{"compound": "NbW₃Te₈", "space_group": "Pm", "method": "PBEsol", "DOS within ~0.4 eV of EF [states/eV per atom]": 0.347}
{"compound": "Be₁₂Pt", "space_group": "I4/mmm", "system": "uniaxially strained by +0.75% along [001]", "method": "PBE", "DOS within ~0.4 eV of EF [states/eV per atom]": 0.151, "E(ε) − E(0) [meV/atom]": 0.471, "uniaxial normal stress (compression negative) [GPa]": 2.220}
{"compound": "VNbO₄", "space_group": "Pmmm", "method": "PBE", "DOS within ~0.4 eV of EF [states/eV per atom]": 0.521, "spin polarization near the Fermi level [%]": 68.54, "largest on-site spin moment [Bohr magnetons]": 1.565}
{"compound": "Ga₄C", "space_group": "R3̄m", "system": "(0001) in-plane biaxial strain of +1%", "method": "PBEsol", "DOS within ~0.4 eV of EF [states/eV per atom]": 0.269}
{"compound": "Hf₂Zr₃NbN₆", "space_group": "P3m1", "method": "PBE", "DOS within ~0.4 eV of EF [states/eV per atom]": 0.293}
{"compound": "NiMn", "space_group": "P4/mmm", "method": "BLYP", "DOS within ~0.4 eV of EF [states/eV per atom]": 0.931, "largest on-site spin moment [Bohr magnetons]": 2.799}
{"compound": "Pt4Ni4Ge3Si5", "space_group": "Pm", "method": "PBE", "DOS within ~0.4 eV of EF [states/eV per atom]": 0.287}
{"compound": "ZrGe2SiTe8", "space_group": "C2/m", "method": "PBE", "DOS within ~0.4 eV of EF [states/eV per atom]": 0.558}
{"compound": "CrNbS₂O₁₀", "space_group": "P4", "method": "PBE", "remark": "doubtful", "DOS within ~0.4 eV of EF [states/eV per atom]": 0.267, "spin polarization near the Fermi level [%]": 47.08}
{"compound": "Hf₈Al₄CN₃", "space_group": "P3̄m1", "system": "(0001) in-plane biaxial strain of +4.5%", "method": "PBEsol", "DOS within ~0.4 eV of EF [states/eV per atom]": 0.334, "E(ε) − E(0) [meV/atom]": 54.04, "mean in-plane stress (negative in compression) [GPa]": 11.81}
{"compound": "Cd₃S₂Se", "space_group": "P2/m", "system": "(001) in-plane biaxial strain of -0.8%", "method": "PBEsol", "DOS within ~0.4 eV of EF [states/eV per atom]": 0.111, "E(ε) − E(0) [meV/atom]": 1.041, "mean in-plane stress (negative in compression) [GPa]": -1.002}
{"compound": "Hf₂WTiO₈", "space_group": "Cmm2", "method": "LDA", "DOS within ~0.4 eV of EF [states/eV per atom]": 0.475, "spin polarization near the Fermi level [%]": 23.36, "largest on-site spin moment [Bohr magnetons]": 0.362}
{"compound": "Hf₂Se₃Te", "space_group": "P3̄m1", "method": "r²SCAN", "remark": "doubtful", "DOS within ~0.4 eV of EF [states/eV per atom]": 0.117}
{"compound": "Ta₃Nb₂VN₆", "space_group": "P6̄", "system": "uniaxially strained by +0.5% along [0001]", "method": "PBEsol", "DOS within ~0.4 eV of EF [states/eV per atom]": 0.166, "E(ε) − E(0) [meV/atom]": 0.519, "uniaxial normal stress (compression negative) [GPa]": 2.939}
{"compound": "Hf₃Nb₃Al₂C₄", "space_group": "P3̄m1", "method": "LDA", "DOS within ~0.4 eV of EF [states/eV per atom]": 0.321}
{"compound": "HfTi₄Se₁₀", "space_group": "P3̄m1", "system": "(0001) in-plane biaxial strain of -3.6%", "method": "r²SCAN", "DOS within ~0.4 eV of EF [states/eV per atom]": 0.264}